Calculated properties

r2SCAN0 gives zinc blende MgS a lattice constant a of 5.648 Å. As measured, it has a = 5.62 Å (zincblende).